We ran r2SCAN+D3(BJ)-ATM on tetragonal Sc2O (100) [I4_1/amd] (film thickness 10.9 Å) and found that its density of states within about 0.2 eV of the Fermi energy is 0.710 states/eV per atom. When a two-dimensional structure of monoclinic ordered WSe0.5Te1.5 [Pm] (4-layer stack) is calculated with r2SCAN+rVV10, the density of states within about 0.2 eV of the Fermi energy is 0.170 states/eV per atom. We ran SG4 on the (100) surface of ScZrS [P4/nmm] (5.4 Å film) and found that its density of states within about 0.2 eV of the Fermi energy is 0.873 states/eV per atom. We ran r2SCAN on hexagonal Pd2PtY3Mg3 (10-10) [P-62m] (film thickness 12.6 Å) and found that its density of states within about 0.2 eV of the Fermi energy is 0.795 states/eV per atom. When tetragonal AuPtRhTi [I-4m2] is calculated with r2SCAN+SOC, the density of states within about 0.2 eV of the Fermi energy is 0.491 states/eV per atom and the mean Fermi speed is 4.277 10⁵ m/s. We ran r2SCAN+SOC on tetragonal Al2La3Mg (110) [P4/mmm] (film thickness 5.3 Å) and found that its density of states within about 0.2 eV of the Fermi energy is 1.006 states/eV per atom. When Zr4PdAg [P4/mmm] is calculated with HSE06, the density of states within about 0.2 eV of the Fermi energy is 0.422 states/eV per atom. We ran HSE06 on hexagonal AlAu5 (10-10) [P-62m] (film thickness 4.3 Å) (remark: doubtful) and found that its density of states within about 0.2 eV of the Fermi energy is 0.262 states/eV per atom. When the (10-10) surface of VNiGa [P63/mmc] (10.7 Å film) is calculated with PBEsol, the density of states within about 0.2 eV of the Fermi energy is 0.941 states/eV per atom. When tetragonal GaZrSe (100) [P4/nmm] (film thickness 7.3 Å) is calculated with r2SCAN (remark: doubtful), the density of states within about 0.2 eV of the Fermi energy is 0.442 states/eV per atom. When rhombohedral ordered AlP0.5As0.5 (11-20) [R-3m] (film thickness 5.4 Å) is calculated with PBEsol, the density of states within about 0.2 eV of the Fermi energy is 0.341 states/eV per atom. When tetragonal Ti2YS4I (101) [P4/mmm] (film thickness 8.3 Å) is calculated with r2SCAN (remark: doubtful: the cells may differ in a second way, such as a distortion that only some of them made, so their differences needn't come from the stated change), the density of states within about 0.2 eV of the Fermi energy is 0.573 states/eV per atom. We ran MS1 on a (100)-oriented slab of BiRh2La2 (approximately 8 Å thick, indexed in the unit cell of the ordered structure) and found that its density of states within about 0.2 eV of the Fermi energy is 0.389 states/eV per atom. When monoclinic NbZr5C5 (100) [C2/m] (film thickness 4.9 Å) is calculated with HSE06, the density of states within about 0.2 eV of the Fermi energy is 0.394 states/eV per atom. We ran WC on tetragonal RuV8 (101) [I4/mmm] (film thickness 11.2 Å) and found that its density of states within about 0.2 eV of the Fermi energy is 1.238 states/eV per atom. When monoclinic AlPt5 (100) [C2/m] (film thickness 5.7 Å) is calculated with r2SCAN, the density of states within about 0.2 eV of the Fermi energy is 0.739 states/eV per atom. We ran SOGGA on eta-Sn4Au [Ccce] and found that its density of states within about 0.2 eV of the Fermi energy is 0.439 states/eV per atom. We ran vdW-DF-cx on orthorhombic Al3CuRu2 [Cmmm] and found that its density of states within about 0.2 eV of the Fermi energy is 0.318 states/eV per atom. We ran TASK on the (100) surface of Y5PdTe4 [I4/m] (9.5 Å film) (remark: doubtful) and found that its density of states within about 0.2 eV of the Fermi energy is 0.593 states/eV per atom. When orthorhombic In4AuPdSr2 (010) [Amm2] (film thickness 11.4 Å) is calculated with HSE06 (remark: doubtful), the density of states within about 0.2 eV of the Fermi energy is 0.433 states/eV per atom. When La3Fe2B2N3 [I4/mmm] is calculated with r2SCAN, the density of states within about 0.2 eV of the Fermi energy is 0.297 states/eV per atom, the spin polarization near EF is -5.32 % and the maximum site-projected spin moment is 2.141 Bohr magnetons. When a two-dimensional structure of rhombohedral VHf2S6 [R-3] (1-layer) is calculated with r2SCAN+rVV10, the density of states within about 0.2 eV of the Fermi energy is 0.333 states/eV per atom, the spin polarization near EF is 97.07 % and the maximum site-projected spin moment is 1.180 Bohr magnetons. We ran HSE06 on the (010) surface of Pt2GeBi [Pbcm] (10.9 Å film) and found that its density of states within about 0.2 eV of the Fermi energy is 0.401 states/eV per atom. When tetragonal Ru4TiGe3 [I4/mmm] is calculated with r2SCAN+SOC, the density of states within about 0.2 eV of the Fermi energy is 0.132 states/eV per atom. We ran PBEsol on the (101) surface of V4WRu [P4/mmm] (11.3 Å film) and found that its density of states within about 0.2 eV of the Fermi energy is 0.867 states/eV per atom. When the (100) surface of La3AuAg3 [Imm2] (9.3 Å film) is calculated with PBEsol, the density of states within about 0.2 eV of the Fermi energy is 0.894 states/eV per atom. We ran r2SCAN on tetragonal HfTiCN (110) [P4/mmm] (film thickness 11.0 Å) and found that its density of states within about 0.2 eV of the Fermi energy is 0.234 states/eV per atom. We ran PBEsol on a (001)-oriented slab of ordered Ba0.5Sr0.5 (~10 Å thick, outermost Ba replaced by Cs) and found that its density of states within about 0.2 eV of the Fermi energy is 1.316 states/eV per atom. We ran r2SCAN on rhombohedral InCu2Ag2 (10-11) [R-3m] (film thickness 5.0 Å) and found that its density of states within about 0.2 eV of the Fermi energy is 0.345 states/eV per atom. We ran r2SCAN on orthorhombic SnSeTe (010) [Pnma] (film thickness 4.0 Å) (remark: doubtful) and found that its density of states within about 0.2 eV of the Fermi energy is 0.993 states/eV per atom. We ran r2SCAN on rhombohedral Bi3Mn2 [R-3c] and found that its density of states within about 0.2 eV of the Fermi energy is 0.529 states/eV per atom, its spin polarization near EF is -22.23 % and its maximum site-projected spin moment is 3.968 Bohr magnetons. When rhombohedral Ga2Ir2Ta2Zr (10-11) [R-3m] (film thickness 11.1 Å) is calculated with PBEsol, the density of states within about 0.2 eV of the Fermi energy is 0.767 states/eV per atom.